Calculated properties

compound, symmetry, case, method, remark, result
Ge7C, "Amm2, #38", +0.8% biaxial strain in the (001) plane, PET-MAD-S 1.6 (machine-learned potential), -, "elastic strain energy 1.042 meV/atom; average in-plane normal stress (+ tensile, − compressive) 1.041 GPa"
zinc-blende HgSe, F-43m, -1% biaxial strain in the (110) plane, DFT (r2SCAN), -, "elastic strain energy 1.291 meV/atom; average in-plane normal stress (+ tensile, − compressive) -0.708 GPa"
Sb4Se3, R-3m, +2% uniaxial strain along [1-100], MACE-MPA-0+D3(BJ) (machine-learned potential), -, elastic strain energy 1.269 meV/atom; longitudinal stress in uniaxial tension (+) or compression (−) 0.775 GPa
epsilon-Ag3Sn, -, -1.5% uniaxial strain along [010], DFT (r2SCAN), -, elastic strain energy 1.019 meV/atom; longitudinal stress in uniaxial tension (+) or compression (−) -1.288 GPa
delafossite AgAlO2, "R-3m, #166", +1.6% biaxial strain in the (10-10) plane, DFT (r2SCAN), -, "elastic strain energy 7.359 meV/atom; average in-plane normal stress (+ tensile, − compressive) 6.467 GPa"
Rb2AuCuSe2, C2/m, -2% uniaxial strain along [001], SevenNet-0 (machine-learned potential), -, elastic strain energy 1.149 meV/atom; longitudinal stress in uniaxial tension (+) or compression (−) -0.523 GPa
Ir2SnPb3, "Pn-3m, #224", +4.5% shear strain between [001] and [110], optB88-vdW, doubtful, elastic strain energy 2.405 meV/atom
HfGeO4, I41/a, +2.4% biaxial strain in the (001) plane, AM05, -, "elastic strain energy 17.31 meV/atom; average in-plane normal stress (+ tensile, − compressive) 10.81 GPa"
Li3MoO3F3, "R3, #146", "+2% biaxial strain in the (0001) plane, other dimensions held", DFT-PBEsol, -, "elastic strain energy 3.748 meV/atom; average in-plane normal stress (+ tensile, − compressive) 2.808 GPa"
In2Al2NP3, Pmm2, +3% uniaxial strain along [010], rVV10, -, elastic strain energy 6.617 meV/atom; longitudinal stress in uniaxial tension (+) or compression (−) 3.357 GPa
ilmenite NaNbO3, -, "+2% biaxial strain in the (0001) plane, other dimensions held", DFT-PBEsol, -, "elastic strain energy 9.389 meV/atom; average in-plane normal stress (+ tensile, − compressive) 5.629 GPa"
BeTe, "F-43m, #216", +0.5% uniaxial strain along [001], PET-MAD-S 1.6 (machine-learned potential), -, elastic strain energy 0.229 meV/atom; longitudinal stress in uniaxial tension (+) or compression (−) 0.500 GPa